Computed values

Q: What does r²SCAN give for carbon occupying Ge or Si lattice sites at the interface of Si0.5Ge0.5 on (111)-oriented silicon (1.95×10¹⁴/cm²) (remark: the alloy is an ordered stand-in)?
A: The relative energy when substituting for Si in the first Si0.5Ge0.5 atomic layer (main interface site = 0) is 0.00 eV, the energy at the Ge site in bulk Si0.5Ge0.5 relative to the main interface site is 0.13 eV and the energy at the Si site in bulk Si0.5Ge0.5 relative to the main interface site is 0.13 eV.

Task: estimate the r²SCAN result for Al in place of Si at the interface of Ti(0001) on 4H-SiC(0001) (3.05×10¹⁴ per cm²) (remark: a lone dopant may differ; an idealized interface; this method failed its lab check on Si and Ge).
Answer: E(X_Si, interior of 4H-SiC) − E(X, main interface site) 0.96 eV, ΔE for Si-site substitution in atomic layer 5 of 4H-SiC, referenced to the main interface site 0.56 eV, energy relative to the main interface site for a dopant substituting for Si in the 3rd atomic layer of 4H-SiC 0.00 eV and energy of the impurity substituting for Si in the first atomic layer of 4H-SiC, relative to the main interface site 0.21 eV